r2SCAN gives InPt3Mg2Ca3 in Amm2 an elastic constant C44 of 29.8 GPa, an elastic constant C55 of 41.2 GPa and an elastic constant C66 of 41.2 GPa.
r2SCAN predicts that Ga3Ru4Fe in I4/mmm has an elastic constant C11 of 394 GPa, an elastic constant C12 of 120 GPa, an elastic constant C13 of 177 GPa, an elastic constant C33 of 343 GPa, an elastic constant C44 of 140 GPa and an elastic constant C66 of 83.8 GPa.
r2SCAN predicts that Ti3La2Li2O10 in I4/mmm has an elastic constant C11 of 306 GPa, an elastic constant C12 of 92.8 GPa, an elastic constant C13 of 94.5 GPa, an elastic constant C33 of 123 GPa, an elastic constant C44 of 88.2 GPa and an elastic constant C66 of 107 GPa.
r2SCAN+rVV10 predicts that NHS2O4F2 in P2_1 has an elastic constant C46 of -2.5 GPa.
r2SCAN gives triclinic copper(II) tungstate in P-1 an elastic constant C11 of 191 GPa, an elastic constant C12 of 108 GPa, an elastic constant C13 of 106 GPa, an elastic constant C22 of 290 GPa, an elastic constant C23 of 113 GPa and an elastic constant C33 of 196 GPa.
r2SCAN+rVV10 gives ZnCa2SbAs in P2_1/m an elastic constant C44 of 25.9 GPa, an elastic constant C55 of 7.2 GPa, an elastic constant C66 of 28.9 GPa, an elastic constant C15 of 10.9 GPa, an elastic constant C25 of 1.3 GPa and an elastic constant C35 of -4.6 GPa.
r2SCAN+U predicts that CoFe3V2P6O24 in P1 has an elastic constant C11 of 199 GPa, an elastic constant C12 of 144 GPa, an elastic constant C13 of 119 GPa, an elastic constant C22 of 213 GPa, an elastic constant C23 of 126 GPa and an elastic constant C33 of 237 GPa.
r2SCAN gives Pd2Ba5 in C2/c (remark: elastically unstable) an elastic constant C11 of 19.4 GPa, an elastic constant C12 of 8.6 GPa, an elastic constant C13 of 9.4 GPa, an elastic constant C22 of 29.2 GPa, an elastic constant C23 of 11.0 GPa and an elastic constant C33 of 34.9 GPa.
r2SCAN+rVV10 predicts that Td-niobium iridium tetratelluride in Pmn2_1 has an elastic constant C11 of 113 GPa, an elastic constant C12 of 37.4 GPa, an elastic constant C13 of 20.9 GPa, an elastic constant C22 of 114 GPa, an elastic constant C23 of 19.0 GPa and an elastic constant C33 of 37.5 GPa.
r2SCAN+rVV10 gives Bi2LaBaS6 in P2_1/c an elastic constant C46 of 1.3 GPa.
r2SCAN gives Ba6Ge2O in P2_1/c an elastic constant C11 of 40.8 GPa, an elastic constant C12 of 17.7 GPa, an elastic constant C13 of 16.8 GPa, an elastic constant C22 of 29.8 GPa, an elastic constant C23 of 14.6 GPa and an elastic constant C33 of 36.3 GPa.
r2SCAN gives B-type erbium monosilicate an elastic constant C11 of 233 GPa, an elastic constant C12 of 62.7 GPa, an elastic constant C13 of 81.5 GPa, an elastic constant C22 of 188 GPa, an elastic constant C23 of 13.2 GPa and an elastic constant C33 of 198 GPa.